DFT results

We ran LAK on r2SCAN geometries on a Ga atom (bonded to 4 O; 3.66 Å from the defect) at interstitial H (charge -1; as H on metal; nearest metals Ga at 1.6 Å, Zn at 1.8 Å, Ga at 2.9 Å, Ga at 3.2 Å and Zn at 3.2 Å) in amorphous Ga-Zn oxide (Ga:Zn = 2:1) (remark: such values missed their lab check; a learned potential made the glass; usually not the lowest form at this charge) and found that its quadrupole interaction constant C_Q of the ⁷¹Ga nucleus is -15.5 MHz.
When a Ga atom (bonded to 4 O; to 5 O without the defect; 2.16 Å from the defect) at an O vacancy with two H 4.0 and 5.8 Å away (charge +2; as one H on metal and a hydroxyl; the missing O was bonded to 3 Ga; the metals nearest to the vacant site are Ga at 2.1 Å, Ga at 2.2 Å, Ga at 2.6 Å, Ga at 2.8 Å and Ga at 3.0 Å) in amorphous In-Ga oxide (In:Ga = 1:5) is calculated with LAK on r2SCAN geometries (remark: such values missed their lab check; a learned potential made the glass; includes a lasting rearrangement of the glass), the quadrupole interaction constant C_Q of the ⁷¹Ga nucleus is -22.0 MHz.